First-principles data

a shorted capacitor of wurtzite AlN (0001) between TiC(110) electrodes, 8 cation planes thick, rock-salt TiC strained to fit the film, single domain | r2SCAN+rVV10 (remark: the same calculation in HSE06 missed its lab check; an electrode reconstructed; an interface reacted) | electron barrier (interface that the polarization points away from) 2.64 eV | electron barrier (interface that the polarization points toward) 2.22 eV | hole barrier (interface that the polarization points away from) 2.27 eV | hole barrier (interface that the polarization points toward) 2.69 eV
shorted FeCAP made of (111)-oriented Pca21 Hf0.5Zr0.5O2 and Re(0001) electrodes, single-domain ordered-alloy slab with 6 cation planes, hexagonal close-packed rhenium strained to match it, abrupt contacts, P = 0 for cubic fluorite | LDA on r2SCAN+rVV10 geometries (remark: the same calculation in HSE06 missed its lab check) | electron barrier (interface that the polarization points away from) 1.35 eV | electron barrier (interface that the polarization points toward) 1.49 eV | hole barrier (interface that the polarization points away from) 2.62 eV | hole barrier (interface that the polarization points toward) 2.48 eV
short-circuited Pt(111)/wurtzite AlN(0001)/Pt(111) capacitor, 8 cation planes thick, fcc Pt strained to fit the film, abrupt single-domain model, with 1/3 N removed for each outermost cation at its top interface, polarized toward the top interface | RPBE on r2SCAN+rVV10 geometries (remark: the same calculation in HSE06 missed its lab check; an electrode reconstructed) | electron barrier (interface that the polarization points away from) 2.98 eV | electron barrier (interface that the polarization points toward) 1.15 eV | hole barrier (interface that the polarization points away from) 1.30 eV | hole barrier (interface that the polarization points toward) 3.13 eV
a shorted capacitor of polar (Pca21) Hf0.5Zr0.5O2 (001) between Ti-ended TiN(111) electrodes, 8 cation planes thick, ordered alloy, rock-salt TiN strained to fit the film, abrupt single-domain model, polarization counted from cubic fluorite, with W in place of the metal of the electrode's first plane at its top interface, polarized away from the top interface | r2SCAN+rVV10 (remark: the same calculation in HSE06 missed its lab check; the film became distorted at an interface) | electron barrier (interface that the polarization points away from) 1.33 eV | electron barrier (interface that the polarization points toward) 0.39 eV | hole barrier (interface that the polarization points away from) 3.24 eV | hole barrier (interface that the polarization points toward) 4.18 eV
a shorted capacitor of wurtzite GaN (0001) between SrO-ended SrNbO3(001) electrodes, 8 cation planes thick, cubic perovskite SrNbO3 strained to fit the film, abrupt single-domain model | RPBE on r2SCAN+rVV10 geometries (remark: the same calculation in HSE06 missed its lab check; an electrode reconstructed; carriers spilled into the film in r2SCAN+rVV10, so barriers and fields reflect a pinned band edge, not the interface; in GaN, electron barriers came out too high and hole barriers too low) | electron barrier (interface that the polarization points away from) 1.96 eV | electron barrier (interface that the polarization points toward) -0.65 eV | hole barrier (interface that the polarization points away from) 0.04 eV | hole barrier (interface that the polarization points toward) 2.66 eV
short-circuited HfN(111)/Hf0.5Zr0.5O2(001)/HfN(111) capacitor with a polar Pca2_1 film and Hf-terminated electrodes, film thickness 8 cation planes, ordered cation arrangement, misfit strain taken up by rock-salt HfN, sharp interfaces, no domain walls, P measured from cubic fluorite | RPBE on r2SCAN+rVV10 geometries (remark: the same calculation in HSE06 missed its lab check; the electrode is strained by up to 5.3%; the film became distorted at an interface) | electron barrier (interface that the polarization points away from) 0.83 eV | electron barrier (interface that the polarization points toward) 0.34 eV
a shorted capacitor of wurtzite ZnO (0001) between N-ended WN(0001) electrodes, 8 cation planes thick, NiAs-type WN strained to fit the film, abrupt single-domain model | RPBE on r2SCAN+rVV10 geometries (remark: the same calculation in HSE06 missed its lab check; an electrode reconstructed; a band edge is near the Fermi level in r2SCAN+rVV10, so carriers may spill into the film) | electron barrier (interface that the polarization points away from) -0.04 eV | electron barrier (interface that the polarization points toward) 0.23 eV | hole barrier (interface that the polarization points away from) 0.96 eV | hole barrier (interface that the polarization points toward) 0.68 eV
short-circuited NbN(111)/Al0.86B0.14N(0001)/NbN(111) capacitor with a wurtzite film and N-terminated electrodes, thickness: 8 cation planes, alloy ordering: zigzag chains of the minority cation, electrodes: B1 NbN strained to the film, domain state: single | LDA on r2SCAN+rVV10 geometries (remark: the same calculation in HSE06 missed its lab check; an electrode reconstructed; an interface reacted) | electron barrier (interface that the polarization points away from) 3.15 eV | electron barrier (interface that the polarization points toward) 2.20 eV | hole barrier (interface that the polarization points away from) 0.94 eV | hole barrier (interface that the polarization points toward) 1.89 eV
a shorted capacitor of polar (Pca21) Hf0.5Zr0.5O2 (001) between Mo(110) electrodes, 8 cation planes thick, ordered alloy, bcc Mo strained to fit the film, abrupt single-domain model, polarization counted from cubic fluorite, with Al in place of the metal of the electrode's first plane at its top interface, polarized toward the top interface | TASK on r2SCAN+rVV10 geometries (remark: the same calculation in HSE06 missed its lab check) | electron barrier (interface that the polarization points away from) 1.73 eV | electron barrier (interface that the polarization points toward) 0.69 eV | hole barrier (interface that the polarization points away from) 3.58 eV | hole barrier (interface that the polarization points toward) 4.62 eV
T-phase (P4mm) BaTiO3 (001) layer between two grounded Pt (001) contacts, 17 cation planes thick, ending in TiO2, fcc Pt strained to fit the film, abrupt single-domain model, with Al in place of all the outermost cations at its top interface, polarized toward the top interface, reached by spontaneous reversal from the opposite polarity | PBEsol with a finer k-mesh on r2SCAN+rVV10 geometries (remark: the same calculation in HSE06 missed its lab check; carriers spilled into the film in r2SCAN+rVV10, so barriers and fields reflect a pinned band edge, not the interface) | electron barrier (interface that the polarization points away from) 0.22 eV | electron barrier (interface that the polarization points toward) -0.13 eV | hole barrier (interface that the polarization points away from) 1.59 eV | hole barrier (interface that the polarization points toward) 1.94 eV
shorted capacitor of tetragonal (P42/nmc) ZrO2 (100) between O-ended IrO2(100) electrodes, 8 cation planes thick, clamped to the polar phase's lattice, pseudocubic indices, fourfold axis in the plane along the polar phase's long axis, rutile IrO2 strained to fit the film, single domain | TASK on r2SCAN+rVV10 geometries (remark: the same calculation in HSE06 missed its lab check) | electron barrier (mean of both interfaces) 2.93 eV | hole barrier (mean of both interfaces) 2.30 eV
short-circuited Mo(110)/wurtzite Al0.67Sc0.33N(0001)/Mo(110) capacitor, 8 cation planes thick, ordered alloy with zigzag chains of the rarer cation, at +1% biaxial strain, bcc Mo strained to fit the film, abrupt single-domain model | HSE06 band edges on the r2SCAN+rVV10 line-up (remark: this method missed its lab check) | electron barrier (interface that the polarization points away from) 1.26 eV | electron barrier (interface that the polarization points toward) 1.58 eV | hole barrier (interface that the polarization points away from) 2.73 eV | hole barrier (interface that the polarization points toward) 2.42 eV
a shorted capacitor of polar (Pca21) Hf0.5Zr0.5O2 (001) between Si-ended CoSi2(001) electrodes, 8 cation planes thick, ordered alloy, fluorite-type CoSi2 strained to fit the film, abrupt single-domain model, polarization counted from cubic fluorite, with 1/2 O removed and 1/2 N added for each outermost cation at its top interface, polarized toward the top interface | r2SCAN+rVV10 (remark: the same calculation in HSE06 missed its lab check; the electrode is strained by up to 5.1%) | electron barrier (interface that the polarization points away from) 1.59 eV | electron barrier (interface that the polarization points toward) 2.03 eV | hole barrier (interface that the polarization points away from) 2.99 eV | hole barrier (interface that the polarization points toward) 2.56 eV
short-circuited CoSi2(111)/Al0.86B0.14N(0001)/CoSi2(111) capacitor with a wurtzite film and Si-terminated electrodes, t = 8 cation planes, chain-ordered alloy with zigzag chains of the less abundant cation, fluorite CoSi2 lattice-matched to the film by strain, abrupt single-domain model | r2SCAN+rVV10 (remark: the same calculation in HSE06 missed its lab check; the electrode is strained by up to 7.1%; an electrode reconstructed) | electron barrier (interface that the polarization points away from) 2.75 eV | electron barrier (interface that the polarization points toward) 3.03 eV | hole barrier (interface that the polarization points away from) 2.42 eV | hole barrier (interface that the polarization points toward) 2.14 eV
shorted FeCAP made of (111)-oriented Pca21 Hf0.5Zr0.5O2 and Ru(0001) electrodes, 6 cation planes thick, ordered alloy, hcp Ru strained to fit the film, abrupt single-domain model, polarization counted from cubic fluorite, with V in place of all the outermost cations and 1/2 O added for each outermost cation at its top interface, polarized toward the top interface | RPBE on r2SCAN+rVV10 geometries (remark: the same calculation in HSE06 missed its lab check; sensitive to spin; the film became distorted at an interface) | electron barrier (interface that the polarization points away from) 1.71 eV | electron barrier (interface that the polarization points toward) 2.43 eV | hole barrier (interface that the polarization points away from) 2.41 eV | hole barrier (interface that the polarization points toward) 1.69 eV
ferroelectric orthorhombic (Pca2_1) Hf0.5Zr0.5O2(001) sandwiched between RuAl(110) electrodes under short-circuit conditions, 8 cation planes thick, ordered alloy, CsCl-type RuAl strained to fit the film, abrupt single-domain model, polarization counted from cubic fluorite, with 1 O removed for each outermost cation at its top interface, polarized toward the top interface | TASK on r2SCAN+rVV10 geometries (remark: the same calculation in HSE06 missed its lab check) | electron barrier (interface that the polarization points away from) 1.72 eV | electron barrier (interface that the polarization points toward) 0.47 eV | hole barrier (interface that the polarization points away from) 3.58 eV | hole barrier (interface that the polarization points toward) 4.83 eV
shorted FeCAP made of (001)-oriented Pca21 Hf0.5Zr0.5O2 and W(110) electrodes, 8 cation planes thick, ordered alloy, bcc W strained to fit the film, single domain, polarization counted from cubic fluorite, with Sn in place of all the outermost cations at its top interface, polarized away from the top interface | HSE06 band edges on the r2SCAN+rVV10 line-up (remark: this method missed its lab check; an interface reacted) | electron barrier (interface that the polarization points away from) 2.75 eV | electron barrier (interface that the polarization points toward) 2.53 eV | hole barrier (interface that the polarization points away from) 3.02 eV | hole barrier (interface that the polarization points toward) 3.24 eV
Pca2_1 Hf0.5Zr0.5O2(111) ferroelectric capacitor with Ir(111) electrodes under short-circuit boundary conditions, 6 cation planes thick, ordered alloy, fcc Ir strained to fit the film, abrupt single-domain model, polarization counted from cubic fluorite, with 1/2 O added and 1/2 H added for each outermost cation at its top interface, polarized away from the top interface | PBEsol on r2SCAN+rVV10 geometries (remark: the same calculation in HSE06 missed its lab check) | electron barrier (interface that the polarization points away from) 2.24 eV | electron barrier (interface that the polarization points toward) 2.02 eV | hole barrier (interface that the polarization points away from) 1.78 eV | hole barrier (interface that the polarization points toward) 2.01 eV
shorted FeCAP made of (111)-oriented Pca21 HfO2 and Ru(0001) electrodes, 6 cation planes thick, hcp Ru strained to fit the film, abrupt single-domain model, polarization counted from cubic fluorite, with 1/2 O added for each outermost cation at its top interface, polarized away from the top interface | LDA on r2SCAN+rVV10 geometries (remark: the same calculation in HSE06 missed its lab check) | electron barrier (interface that the polarization points away from) 2.24 eV | electron barrier (interface that the polarization points toward) 1.95 eV | hole barrier (interface that the polarization points away from) 2.01 eV | hole barrier (interface that the polarization points toward) 2.31 eV
a shorted capacitor of polar (Pca21) ZrO2 (001) between Ti-ended TiN(111) electrodes, 10 cation planes thick, rock-salt TiN strained to fit the film, abrupt single-domain model, polarization counted from cubic fluorite | spin-polarized r2SCAN+rVV10 on geometries relaxed without spin (remark: the same calculation in HSE06 missed its lab check; a band edge is near the Fermi level in r2SCAN+rVV10, so carriers may spill into the film; electrons in the film probably pin an interface's barrier) | electron barrier (interface that the polarization points away from) 0.87 eV | electron barrier (interface that the polarization points toward) 0.21 eV | hole barrier (interface that the polarization points away from) 3.57 eV | hole barrier (interface that the polarization points toward) 4.22 eV
shorted FeCAP made of (001)-oriented Pca21 HfO2 and Mo(110) electrodes, 8 cation planes, bcc Mo electrodes strained to the film, abrupt interfaces, single domain, P relative to cubic fluorite, top interface with 1/2 O removed and 1/2 N added per outermost cation, P pointing toward the top interface | PBEsol on r2SCAN+rVV10 geometries (remark: the same calculation in HSE06 missed its lab check) | electron barrier (interface that the polarization points away from) 1.54 eV | electron barrier (interface that the polarization points toward) 1.31 eV | hole barrier (interface that the polarization points away from) 2.83 eV | hole barrier (interface that the polarization points toward) 3.06 eV
T-phase (P4mm) PbZr0.5Ti0.5O3 (001) layer between two grounded Ir (001) contacts, 17 cation planes thick, ending in PbO, ordered alloy, fcc Ir strained to fit the film, abrupt single-domain model | PBEsol with a finer k-mesh on r2SCAN+rVV10 geometries (remark: the same calculation in HSE06 missed its lab check) | electron barrier (interface that the polarization points away from) 1.19 eV | electron barrier (interface that the polarization points toward) 1.27 eV | hole barrier (interface that the polarization points away from) 1.20 eV | hole barrier (interface that the polarization points toward) 1.12 eV
a shorted capacitor of wurtzite Al0.67Sc0.33N (0001) between Pt(111) electrodes, 8 cation planes thick, ordered alloy with zigzag chains of the rarer cation, fcc Pt strained to fit the film, single domain, with 1/3 O added for each outermost cation at its top interface, polarized away from the top interface | RPBE on r2SCAN+rVV10 geometries (remark: the same calculation in HSE06 missed its lab check; an interface reacted) | electron barrier (interface that the polarization points away from) 1.35 eV | electron barrier (interface that the polarization points toward) 2.00 eV | hole barrier (interface that the polarization points away from) 1.73 eV | hole barrier (interface that the polarization points toward) 1.07 eV
T-phase (P4mm) PbZr0.5Ti0.5O3 (001) layer between two grounded Pd (001) contacts, 17-cation-layer film ending in PbO, ordered cation arrangement, fcc Pd coherently strained to the film, monodomain | PBEsol with a finer k-mesh on r2SCAN+rVV10 geometries (remark: the same calculation in HSE06 missed its lab check; an interface reacted) | electron barrier (interface that the polarization points away from) 1.56 eV | electron barrier (interface that the polarization points toward) 1.75 eV | hole barrier (interface that the polarization points away from) 0.82 eV | hole barrier (interface that the polarization points toward) 0.63 eV